According to r2SCAN, selenium incorporated on the oxygen sublattice (Se_O) in monoclinic HfO2 (at the O site with 3 Hf neighbors (average distance 2.08 Å), spin moment 0 μB in the +6 charge state and 1 μB in the +5 charge state, with the +5 charge state in a metastable structure) (remark: it has rearranged away from the named sites; one charge is never the lowest (negative U); an unsure charge correction; the host also self-traps holes; such energies were too low in their lab check) has a vertical photoionization energy for hole emission from charge state +6 of 2.38 eV.